DFT results

r2SCAN gives RhTaO4 in I41md an electronic part of the relative permittivity at the r²SCAN level of 7.58.

r2SCAN predicts that Dy₂TeS₂ in Immm has an electronic part of the relative permittivity at the r²SCAN level of 6.20.

r2SCAN predicts that ZnMg₂Se₂S in Cmc2₁ has an electronic part of the relative permittivity at the r²SCAN level of 4.62.

r2SCAN predicts that cubic BaSnO3 in Pm-3m has an electronic part of the relative permittivity at the r²SCAN level of 4.31. When it is measured, the electronic permittivity is 3.3 (single crystal, 298 K, flux-grown).

r2SCAN predicts that icosahedral boron arsenide (B₆As) has an electronic part of the relative permittivity at the r²SCAN level of 7.40.

r2SCAN predicts that HP-bismuth oxide has an electronic part of the relative permittivity at the r²SCAN level of 6.38.

r2SCAN gives Tl₃AsSe₃ (thallium arsenic selenide) in R3m an electronic part of the relative permittivity at the r²SCAN level of 10.55.

r2SCAN gives Zn₂HgTe₃ in Cc an electronic part of the relative permittivity at the r²SCAN level of 9.30.

r2SCAN gives In₂Ag₂Se₃S in C2 an electronic part of the relative permittivity at the r²SCAN level of 7.71.

r2SCAN gives Al₂GaP₃ in Cc an electronic part of the relative permittivity at the r²SCAN level of 7.95.

r2SCAN gives CuAu-ordered Ga₂AsP an electronic part of the relative permittivity at the r²SCAN level of 10.40.

r2SCAN predicts that Ca3InP3 in Pnma has an electronic part of the relative permittivity at the r²SCAN level of 8.26.